First-principles data

Task: estimate the r²SCAN result for CaNiAs2 in I-4m2.
Answer: imaginary part of the dielectric constant due to interband transitions at 0.5 eV 38, imaginary part of the dielectric constant due to interband transitions at 0.75 eV 20, imaginary part of the dielectric constant due to interband transitions at 1 eV 11, imaginary part of the dielectric constant due to interband transitions at 1.25 eV 10, imaginary part of the dielectric constant due to interband transitions at 1.5 eV 9.3 and imaginary part of the dielectric constant due to interband transitions at 2 eV 12

Q: What does r²SCAN give for MgZr<sub>2</sub>Zn<sub>3</sub> in P4/mmm?
A: The imaginary part of the dielectric constant due to interband transitions at 0.5 eV is 58, the imaginary part of the dielectric constant due to interband transitions at 0.75 eV is 44, the imaginary part of the dielectric constant due to interband transitions at 1 eV is 33, the imaginary part of the dielectric constant due to interband transitions at 1.25 eV is 24, the imaginary part of the dielectric constant due to interband transitions at 1.5 eV is 19 and the imaginary part of the dielectric constant due to interband transitions at 2 eV is 17.

Q: What does r²SCAN give for Ti<sub>3</sub>Nb<sub>3</sub>Sb<sub>2</sub> in R32?
A: The imaginary part of the dielectric constant due to interband transitions at 3 eV is 16 and the imaginary part of the dielectric constant due to interband transitions at 5 eV is 8.7.

Task: estimate the r²SCAN result for La<sub>2</sub>Pd<sub>3</sub>AgGa<sub>4</sub> in P-4m2.
Answer: imaginary part of the dielectric constant due to interband transitions at 0.5 eV 98, imaginary part of the dielectric constant due to interband transitions at 0.75 eV 54, imaginary part of the dielectric constant due to interband transitions at 1 eV 36, imaginary part of the dielectric constant due to interband transitions at 1.25 eV 24, imaginary part of the dielectric constant due to interband transitions at 1.5 eV 18 and imaginary part of the dielectric constant due to interband transitions at 2 eV 13

Q: What does r²SCAN give for ScCoRh2B in P4/mmm?
A: The imaginary part of the dielectric constant due to interband transitions at 0.5 eV is 14, the imaginary part of the dielectric constant due to interband transitions at 0.75 eV is 17, the imaginary part of the dielectric constant due to interband transitions at 1 eV is 19, the imaginary part of the dielectric constant due to interband transitions at 1.25 eV is 24, the imaginary part of the dielectric constant due to interband transitions at 1.5 eV is 31 and the imaginary part of the dielectric constant due to interband transitions at 2 eV is 27.

Q: What does r²SCAN+rVV10 give for Y<sub>4</sub>PTe<sub>3</sub> in Cmmm?
A: The imaginary part of the dielectric constant due to interband transitions at 0.5 eV is 37, the imaginary part of the dielectric constant due to interband transitions at 0.75 eV is 12, the imaginary part of the dielectric constant due to interband transitions at 1 eV is 14, the imaginary part of the dielectric constant due to interband transitions at 1.25 eV is 14, the imaginary part of the dielectric constant due to interband transitions at 1.5 eV is 8.3 and the imaginary part of the dielectric constant due to interband transitions at 2 eV is 4.6.

Q: What does r²SCAN give for HfGa in I4<sub>1</sub>/amd?
A: The imaginary part of the dielectric constant due to interband transitions at 0.5 eV is 44, the imaginary part of the dielectric constant due to interband transitions at 0.75 eV is 27, the imaginary part of the dielectric constant due to interband transitions at 1 eV is 29, the imaginary part of the dielectric constant due to interband transitions at 1.25 eV is 27, the imaginary part of the dielectric constant due to interband transitions at 1.5 eV is 26 and the imaginary part of the dielectric constant due to interband transitions at 2 eV is 14.

Task: estimate the r²SCAN result for PdGa<sub>2</sub> in Fm-3m.
Answer: imaginary part of the dielectric constant due to interband transitions at 0.5 eV 30, imaginary part of the dielectric constant due to interband transitions at 0.75 eV 23, imaginary part of the dielectric constant due to interband transitions at 1 eV 22, imaginary part of the dielectric constant due to interband transitions at 1.25 eV 13, imaginary part of the dielectric constant due to interband transitions at 1.5 eV 8.1 and imaginary part of the dielectric constant due to interband transitions at 2 eV 6.5